First-principles data

formula; symmetry; theory; formation energy from the elements [eV/atom]
Ga1 Nb2 Ni3; P63/mmc, hexagonal; DFT-PBE; -0.3